Q: What does r²SCAN give for a neutral Ag vacancy (site 4 of 4) in Ag4Al3 (space group P1) (28-atom cell)?
A: The density of states within about 0.4 eV of the Fermi level is 0.298 states/eV per atom.

Q: What does PBEsol give for Ga on the Si site (Ga_{Si}) (9-fold site) in hexagonal ScRuSi (1/9 substitution)?
A: The density of states within about 0.4 eV of the Fermi level is 0.313 states/eV per atom.

Task: estimate the HSE06 result for a neutral As vacancy (V_{As}) (site 1 of 3) in ordered GaAs0.375Sb0.625 (space group P1) (supercell size: 32 atoms).
Answer: density of states within about 0.4 eV of the Fermi level 0.088 states/eV per atom

Task: estimate the PBEsol result for Zn on the Mg site (Zn_{Mg}) (next to 7 Ag, 4 Mg and 3 Pd) in Mg4Pd2Ag3 (space group P-3m1) (1/16 substitution).
Answer: density of states within about 0.4 eV of the Fermi level 0.343 states/eV per atom

Q: What does LDA (VWN) give for ScPt5As (space group P4/mmm) (remark: doubtful: the average over energy may be far from the value at the Fermi level itself, and can even change the other way)?
A: The density of states within about 0.4 eV of the Fermi level is 0.263 states/eV per atom.

Task: estimate the rev-vdW-DF2 result for NiAl12 (space group Im-3).
Answer: density of states within about 0.4 eV of the Fermi level 0.394 states/eV per atom

Task: estimate the r²SCAN+SOC result for ordered Ba0.25Ca0.75Pd2 (space group P3m1).
Answer: density of states within about 0.4 eV of the Fermi level 0.355 states/eV per atom

Q: What does AM05 give for WMoRu3Co3 (space group P-6m2)?
A: The density of states within about 0.4 eV of the Fermi level is 0.972 states/eV per atom.

Task: estimate the PBEsol result for a neutral Ca vacancy (V_{Ca}) (next to 6 Ge) in CaInGe (space group P63/mmc) (supercell size: 36 atoms).
Answer: density of states within about 0.4 eV of the Fermi level 0.182 states/eV per atom

Q: What does HSE06 give for MnNiAl2 (space group P4/mmm)?
A: The density of states within about 0.4 eV of the Fermi level is 0.293 states/eV per atom, the spin polarisation near the Fermi level is -6.98 % and the largest spin moment on one atom is 3.384 μB.

Q: What does LDA give for Re substituting for Y in Y2BiO2 (space group I4/mmm) (1 in 10)?
A: The density of states within about 0.4 eV of the Fermi level is 0.279 states/eV per atom, the spin polarisation near the Fermi level is -9.55 %, the net spin moment of the cell is 0.804 μB and the largest spin moment on one atom is 0.606 μB.

Task: estimate the r²SCAN+SOC result for the (010) surface plane of ScBiS2 (space group C2/c) (film thickness 9.1 Å).
Answer: density of states within about 0.4 eV of the Fermi level 0.213 states/eV per atom